First-principles data

| Formula | Symmetry | Case | Functional | Remark | Result |
|---|---|---|---|---|---|
| wurtzite AlN | P63mc, #186 | Pd_Al, spin-polarized, total moment 2 μB at charge state +1 and 3 μB at charge state 0 | DD-r²SCAN | - | donor level (+/0) above Ev 1.46 eV; donor level (+/0) below Ec 5.18 eV |
| InAl3P4 | P-43m, #215 | Si_i, ordered alloy | G0W0@r²SCAN + r²SCAN relaxation energies | a lower state may be missing; a charge may not be stable; the host's gap may be too narrow; not converged with the cell's size; not checked against measurements | double acceptor level (−/2−) above Ev 2.54 eV |
| stibnite Sb2S3 | Pnma, #62 | Zr_Sb, Wyckoff position 4c, coordinated by 5 S at an average distance of 2.70 Å | HSE06 hybrid DFT | a lower state may be missing; less sure for a partly filled d or f shell; this method missed its lab check | transition level (+/−) above Ev 1.42 eV; transition level (+/−) below Ec 0.41 eV |
| zincblende InSb | - | I_Sb | DD-RSH-CAM + a hydrogenic model with r²SCAN's band mass | an unsure finite-size correction; spin-orbit coupling matters here, and is left out; this method missed its lab check | double donor level (2+/+) above Ev 0.44 eV; double donor level (2+/+) below Ec 0.00 eV; donor level (+/0) above Ev 0.44 eV; donor level (+/0) below Ec 0.00 eV |
| wurtzite GaN | P63mc, #186 | P_N–Ga_i complex, spin-polarized, total moment 1 μB at charge state +2 and 0 μB at charge state +1 | DD-r²SCAN | one charge is never the lowest (negative U) | double donor level (2+/+) above Ev 2.10 eV; double donor level (2+/+) below Ec 1.59 eV |
| WO3 | P21/c, #14 | Bi_W | G0W0@r²SCAN + r²SCAN relaxation energies | spin-orbit coupling matters here, and is left out; the host's gap is unsure; not converged with the cell's size; not checked against measurements | transition level (−/3−) above Ev 2.20 eV |
| tetragonal HfO2 | - | Y_Hf | HSE06 hybrid DFT | the host's gap may be too narrow; set by a bond between the host's own atoms, which hardly bind the guest; not checked against measurements | transition level (+/−) above Ev 1.47 eV; transition level (+/−) below Ec 4.87 eV |
| HfZrO4 | P-1, #2 | K_Hf, ordered alloy | r²SCAN with HSE06 band edges + a polaron self-interaction correction | a charge may not be stable; the host's gap may be too narrow; the carriers probably lie mostly on the host's atoms | triple acceptor level (2−/3−) above Ev 1.75 eV; triple acceptor level (2−/3−) below Ec 3.63 eV |